| compound | system | functional | remark | polycrystalline bulk modulus in the Hill approximation [GPa] | G_VRH [GPa] |
|---|---|---|---|---|---|
| polar orthorhombic (Pca21) HfO2 with Ca on 3.12% of the cation sites, compensating vacancies on 1.56% of the O sites and uncompensated vacancies on 3.12% of the O sites | stress-free, one quasi-random Hf31CaO61 cell | r2SCAN meta-GGA | not checked against measurements | 209 | 106 |
| tetragonal (P42/nmc) HfO2 with Y on 6.25% of the cation sites and V on 6.25% of the cation sites | stress-free, one quasi-random Hf28Y2V2O64 cell | r²SCAN+rVV10 | not checked against measurements; the tetragonal cell is distorted, and is tetragonal only on average | 205 | 52 |